First-principles data

compound, system, functional, remark, isotropic ⁶⁹Ga hyperfine coupling a [MHz], axial ⁶⁹Ga hyperfine coupling b (A∥ = a + 2b) [MHz]
wurtzite gallium mononitride, "nearest-neighbor F(i)–P(N) pair, charge 0, spin 1/2, about Cs symmetry, nucleus: Ga with 3 N at 1.92 to 1.95 Å, 1 F at 2.11 Å and 1 P at 2.35 Å, 2.35 Å from the atom with the most spin", DD-PBE0 on HSE06 geometries, this charge is never the stable one; the isotropic part lacks core polarization, 17.6, 20.9